Simulation summary

* PdSi₆₄ (P4̄3m): r2SCAN electron density of states mass 0.82 m_e, effective density of conduction states at 300 K 1.9e+19 per cm³, distance to the next conduction band 0.12 eV, hole mass 0.35 m_e, hole density of states mass 1.9 m_e, effective density of valence states at 300 K 6.8e+19 per cm³
* MnIBr (P2₁/c): r2SCAN+U+rVV10 electron effective mass 1.40 electron masses
* YbCo₂Al₈ (Pbam): r2SCAN reflectance (450 nm) 51 %, reflectance (550 nm) 53 %, reflectance (633 nm) 55 %, reflectance (650 nm) 55 %
* NaYbAs₂O₇ (C2): HSE06 computed band gap 5.21 eV
* Zn₃FeCr₈S₁₆ (R3m): r2SCAN magnetic moment 0.50 μB per atom
* LiPd₄HgP (P4/mmm): r2SCAN formation energy -0.48 eV per atom
* Li8LuO6 (R-3): r2SCAN resistivity times mean free path along worst axis 35.2 ×10⁻¹⁶ Ω m², spin polarisation of current -98 %
* Ba₂HfIrO₆ (Fm3̄m): r2SCAN absorption of a small sphere in water (400 to 700 nm) 2.6 μm²/μm³, absorption of a small sphere in water (700 to 1350 nm) 1.0 μm²/μm³
* MgMnO2 (Fd-3m): HSE06 computed least direct gap 3.58 eV
* Tb₂Co₂Al (Immm): r2SCAN quadrupole coupling size (Al) 7.99 MHz, highest NQR line (Al) 2.18 MHz
* Pd₆Ag₅Te (Immm): r2SCAN formation energy -0.14 eV per atom
* Au₃Sn₂Bi₂ (C2/m): r2SCAN+rVV10 nearest neighbours (Au–Sn) 2.79 Å, nearest neighbours (Au–Bi) 2.84 Å
* MnBe₂ (P6₃/mmc): r2SCAN permittivity at 633 nm (ε1) 0.15, permittivity at 633 nm (ε2) 20
* RbNd₂CuSeS₃ (Cmcm): r2SCAN+rVV10 electron mass (along a) 0.32 m_e, electron mass (along b) 0.99 m_e, electron mass (along c) 2.7 m_e
* Y₄US₇ (Cm): r2SCAN states at Fermi level with spin-orbit coupling 0.10 per eV per atom
* TiIr₄Zn₂Ga (P4/mmm): r2SCAN interband ε2 (0.5 eV) 14, interband ε2 (0.75 eV) 12, interband ε2 (1 eV) 14, interband ε2 (1.25 eV) 18, interband ε2 (1.5 eV) 20, interband ε2 (2 eV) 17